Relaxed structures from a DFT study of CHF3 adsorbed on bare monoclinic HfO2(001)

They can include metastable forms and reference structures, such as a clean host or a free molecule. Learned potentials proposed many of the starting structures, and made any amorphous part.

A slab (CF3HHf32O64), relaxed in r2SCAN+rVV10 with the first 24 atoms held:
101
Lattice="10.179 0 0 0 10.3684 0 0 0 27" pbc="T T F"
O 4.043 3.686 5
O 9.132 3.686 5
O 4.043 8.87 5
O 9.132 8.87 5
O 1.29 1.035 5.263
O 6.38 1.035 5.263
O 1.29 6.219 5.263
O 6.38 6.219 5.263
Hf 2.806 4.949 5.895
Hf 7.896 4.949 5.895
Hf 2.806 10.133 5.895
Hf 7.896 10.133 5.895
Hf 0.106 2.399 6.099
Hf 5.196 2.399 6.099
Hf 0.106 7.583 6.099
Hf 5.196 7.583 6.099
O 1.55 3.67 6.667
O 6.64 3.67 6.667
O 1.55 8.854 6.667
O 6.64 8.854 6.667
O 3.633 1.3 6.998
O 8.723 1.3 6.998
O 3.633 6.484 6.998
O 8.723 6.484 6.998
O 3.925 3.968 7.594
O 9.014 3.965 7.595
O 3.926 9.15 7.592
O 9.013 9.152 7.596
O 0.873 1.601 7.987
O 5.965 1.598 7.985
O 0.875 6.784 7.986
O 5.964 6.784 7.984
Hf 2.462 2.817 8.471
Hf 7.551 2.817 8.474
Hf 2.464 8 8.47
Hf 7.55 8 8.473
Hf 4.745 0.238 8.817
Hf 9.833 0.24 8.819
Hf 4.743 5.426 8.818
Hf 9.836 5.421 8.817
O 1.229 4.176 9.294
O 6.317 4.179 9.291
O 1.232 9.367 9.285
O 6.315 9.357 9.299
O 3.199 1.324 9.724
O 8.284 1.321 9.729
O 3.197 6.508 9.724
O 8.288 6.505 9.722
O 3.585 3.865 10.21
O 8.674 3.858 10.212
O 8.674 9.048 10.214
O 3.592 9.05 10.205
O 5.555 1.013 10.647
O 0.463 6.188 10.648
O 5.559 6.204 10.644
O 0.461 1.007 10.653
Hf 2.041 4.949 11.121
Hf 7.134 4.955 11.114
Hf 2.041 10.131 11.112
Hf 7.133 10.137 11.123
Hf 4.318 2.375 11.463
Hf 9.406 2.367 11.477
Hf 4.332 7.568 11.469
Hf 9.413 7.556 11.464
O 5.899 3.603 11.946
O 0.837 8.754 11.928
O 0.815 3.589 11.953
O 5.919 8.783 11.972
O 2.848 1.226 12.342
O 2.865 6.412 12.339
O 7.945 6.413 12.339
O 7.942 1.215 12.357
O 3.146 3.894 12.934
O 8.237 3.892 12.922
O 3.166 9.072 12.915
O 8.255 9.071 12.948
O 0.122 1.532 13.295
O 5.221 1.532 13.274
O 0.134 6.717 13.279
O 5.235 6.727 13.284
Hf 1.577 2.797 13.838
Hf 6.663 2.814 13.826
Hf 1.604 7.973 13.817
Hf 6.685 7.989 13.861
Hf 3.953 0.252 14.028
Hf 3.977 5.433 14.035
Hf 9.061 5.42 14.034
Hf 9.052 0.233 14.075
O 0.475 9.376 14.629
O 0.399 4.16 14.678
O 5.48 4.163 14.68
O 5.47 9.362 14.692
O 2.74 1.519 14.942
O 7.812 1.56 14.943
O 7.796 6.638 14.933
O 2.746 6.688 14.938
F 8.118 9.334 15.877
H 6.656 0.207 16.53
C 7.361 9.871 16.958
F 6.803 8.835 17.543
F 8.243 0.058 17.764

A slab (CF3HHf32O64), relaxed in r2SCAN+rVV10 with the first 24 atoms held:
101
Lattice="10.179 0 0 0 10.3684 0 0 0 27" pbc="T T F"
O 4.043 3.686 5
O 9.132 3.686 5
O 4.043 8.87 5
O 9.132 8.87 5
O 1.29 1.035 5.263
O 6.38 1.035 5.263
O 1.29 6.219 5.263
O 6.38 6.219 5.263
Hf 2.806 4.949 5.895
Hf 7.896 4.949 5.895
Hf 2.806 10.133 5.895
Hf 7.896 10.133 5.895
Hf 0.106 2.399 6.099
Hf 5.196 2.399 6.099
Hf 0.106 7.583 6.099
Hf 5.196 7.583 6.099
O 1.55 3.67 6.667
O 6.64 3.67 6.667
O 1.55 8.854 6.667
O 6.64 8.854 6.667
O 3.633 1.3 6.998
O 8.723 1.3 6.998
O 3.633 6.484 6.998
O 8.723 6.484 6.998
O 3.924 3.967 7.596
O 9.016 3.966 7.593
O 3.925 9.15 7.594
O 9.014 9.151 7.595
O 0.875 1.599 7.983
O 5.964 1.6 7.985
O 0.876 6.782 7.986
O 5.963 6.785 7.986
Hf 2.461 2.816 8.472
Hf 7.552 2.816 8.472
Hf 2.462 8.001 8.474
Hf 7.55 8.001 8.472
Hf 4.746 0.237 8.816
Hf 9.833 0.241 8.817
Hf 4.744 5.424 8.818
Hf 9.835 5.422 8.818
O 1.226 4.173 9.297
O 6.321 4.182 9.288
O 1.226 9.362 9.292
O 6.317 9.361 9.295
O 3.199 1.321 9.723
O 8.288 1.324 9.724
O 3.195 6.504 9.729
O 8.289 6.508 9.725
O 3.586 3.864 10.212
O 8.681 3.867 10.208
O 3.584 9.042 10.209
O 8.671 9.05 10.211
O 0.47 1.019 10.642
O 5.553 1.008 10.645
O 0.466 6.196 10.649
O 5.554 6.196 10.648
Hf 2.044 4.951 11.122
Hf 7.133 4.953 11.115
Hf 2.044 10.138 11.114
Hf 7.128 10.134 11.122
Hf 4.322 2.374 11.464
Hf 9.423 2.382 11.466
Hf 4.316 7.551 11.475
Hf 9.409 7.56 11.464
O 5.918 3.582 11.934
O 0.805 8.792 11.948
O 0.832 3.591 11.965
O 5.901 8.775 11.954
O 2.856 1.229 12.342
O 7.954 1.232 12.339
O 7.937 6.419 12.343
O 2.854 6.398 12.354
O 3.158 3.894 12.947
O 8.249 3.9 12.916
O 3.144 9.076 12.914
O 8.233 9.082 12.936
O 0.149 1.538 13.284
O 5.235 1.524 13.269
O 0.132 6.721 13.276
O 5.22 6.701 13.292
Hf 6.693 2.794 13.811
Hf 1.568 8.007 13.834
Hf 6.672 7.971 13.836
Hf 1.595 2.807 13.857
Hf 3.984 0.226 14.021
Hf 9.06 0.253 14.038
Hf 9.054 5.435 14.038
Hf 3.945 5.434 14.078
O 0.372 4.157 14.665
O 5.531 4.154 14.661
O 5.492 9.343 14.675
O 0.388 9.364 14.684
O 2.762 1.479 14.947
O 7.824 1.511 14.94
O 7.823 6.696 14.944
O 2.747 6.782 14.926
F 2.986 4.186 15.897
H 4.316 2.766 16.468
C 3.684 3.514 16.933
F 4.359 4.45 17.573
F 2.756 3.012 17.716
